First-principles data

Task: estimate the WC result for Mg at the As position (Mg_{As}) in luzonite (AsCu3S4) (1 out of 4).
Answer: density of states within about 0.4 eV of the Fermi energy 0.444 states/eV per atom